Computed values

* orthorhombic Sc2Y3AlN6 (Cmmm): GGA-PBEsol heat of formation -1.66 eV per atom